First-principles data

compound	space group	case	method	computed minimum direct band gap [eV]
Cs2NaNbSe4	I-42m, #121	-	r2SCANh	2.677
SrThF6	Fm-3m	-	r²SCAN	7.643
Rb2PdHg2Cl8	C2/m, #12	under +1.5% shear between [010] and [001]	LDA	1.669
ordered ZnS0.75Se0.25	P-4m2, #115	-	TASK	3.454